Computed values

Ga2Al3As5 in Cm | GFN1-xTB (tight binding) | atomic volume: 22.6 Å³/atom
Ca4ZnHg3As4 in P1, #1 | DFT (PBEsol) (remark: doubtful) | average electronic part of the relative permittivity: 15.27 | mean long-wavelength refractive index: 3.907
Sr2ZnSbBi in Pmmn, #59 | BLYP (remark: doubtful: it includes the strain energy of another functional's geometry) | formation enthalpy: -0.83 eV per atom
Cs2HfCl4Br2 in C2/m, #12, +1% biaxial strain in the (100) plane | r2SCAN meta-GGA | static dielectric constant κ: 7.2